Simulation summary

With SOGGA, we obtain for La₂NiCuGe₂ in No. 187 a formation energy of -0.7 eV/atom. Calculations on CuIn2PSe2 in I-4m2 with DFT (PBEsol) (remark: without LO-TO splitting) yield a highest Γ-point phonon frequency of 312 1/cm. With RPA@r2SCAN, we obtain for α-NaFeO2-type SrHfN₂ (remark: doubtful: it includes the strain energy of another functional's geometry) a formation energy of -1.5 eV/atom. With HSEsol, we obtain for SnGe₅ in No. 44 (+4.5% biaxial strain in the (010) plane) a volume of 26 Å3/atom.